cubic sodium tetrathioantimonate, applied [001]–[110] shear of +6.75% by PBEsol -> strain energy 1.151 meV/atom, τ$_{shear}$ 0.301 GPa
cubic Al$_4$SbAs$_3$ in P$\bar{4}$3m, No. 215, biaxial ε$_∥$ = +1.5%, (001) plane by PBEsol -> strain energy 3.224 meV/atom, mean in-plane stress (negative in compression) 1.411 GPa
orthorhombic chromium diantimonide in Pnn2, No. 34, uniaxial ε_[010] = -3.6%, ε$_⊥$ = 0 by CHGNet 0.3.0 (machine-learned potential) -> strain energy 7.068 meV/atom, axial stress under uniaxial loading (tensile positive) -2.589 GPa
tetragonal AlSiGeTaO$_8$ in I$\bar{4}$m2, No. 119, biaxial ε$_∥$ = -0.5%, (001) plane by LDA -> strain energy 0.836 meV/atom, mean in-plane stress (negative in compression) -2.345 GPa
titanium(IV) selenide, 2D form, -1% equibiaxial in-plane strain by PET-OMAD-S (machine-learned potential) -> strain energy 1.495 meV/atom, average in-plane stress (tensile positive) -0.704 N/m
rhombohedral Ge$_2$BiSbTe$_5$ in R3m, No. 160, biaxial ε$_∥$ = +1.6%, (0001) plane by rev-vdW-DF2 -> strain energy 3.207 meV/atom, mean in-plane stress (negative in compression) 1.108 GPa
rhombohedral Co$_8$WTaTi$_2$ in R3m, No. 160, biaxial ε$_∥$ = -1%, (0001) plane by SevenNet-0 (machine-learned potential) -> strain energy 2.385 meV/atom, mean in-plane stress (negative in compression) -3.145 GPa
tetragonal Ni$_2$CrMo in P4/mmm, No. 123, biaxial ε$_∥$ = +1.2%, (001) plane by PET-MAD-S 1.6 (machine-learned potential) -> strain energy 4.148 meV/atom, mean in-plane stress (negative in compression) 4.397 GPa
W$_2$Se$_3$Te, 2D form, uniaxially strained in-plane by +3%, normal to a shortest lattice vector, remaining dimensions unchanged by Stillinger-Weber (force field) -> strain energy 10.37 meV/atom, uniaxial stress (tension positive) 3.348 N/m
rhombohedral Sc$_2$CO in R$\bar{3}$m, No. 166, +1.6% biaxial strain in (0001), no Poisson relaxation by MACE-MPA-0 (machine-learned potential) -> strain energy 9.079 meV/atom, mean in-plane stress (negative in compression) 7.243 GPa
monoclinic TiZr$_2$HfO$_8$ in Cm, No. 8, uniaxial [100] strain of -2.4% by PBEsol -> strain energy 2.543 meV/atom, axial stress under uniaxial loading (tensile positive) -2.432 GPa
monoclinic Al$_2$Ga$_2$SiO$_8$ in Cm, No. 8, biaxial ε$_∥$ = +1.5%, (001) plane by MACE-MPA-0+D3(BJ) (machine-learned potential) -> strain energy 4.957 meV/atom, mean in-plane stress (negative in compression) 5.167 GPa
hexagonal AlTi$_6$SiC$_4$ in P$\bar{6}$m2, No. 187, uniaxial [1$\bar{1}$00] strain of +2% by PET-OMat-S (machine-learned potential) -> strain energy 4.287 meV/atom, axial stress under uniaxial loading (tensile positive) 5.500 GPa
orthorhombic zinc metatitanate in Pna2$_1$, No. 33, biaxial ε$_∥$ = -1.5%, (001) plane by PET-OMat-S+D3(BJ) (machine-learned potential) -> strain energy 4.405 meV/atom, mean in-plane stress (negative in compression) -4.628 GPa
orthorhombic SnInAg$_2$ in Cmmm, No. 65, +2% biaxial strain in (010), no Poisson relaxation by PET-MAD-S 1.6 (machine-learned potential) -> strain energy 6.644 meV/atom, mean in-plane stress (negative in compression) 2.415 GPa
orthorhombic TaTi in Cmmm, No. 65, biaxial ε$_∥$ = -1%, (010) plane by EAM (force field) -> strain energy 2.799 meV/atom, mean in-plane stress (negative in compression) -2.562 GPa